First-principles data

cubic ZrV2O7 (space group Pa-3)
functional: r²SCAN
unit cell dimension a: 8.927 Å
expt.: a = 8.773 Å (cubic, ceramic, 300 K, XRD Rietveld refinement)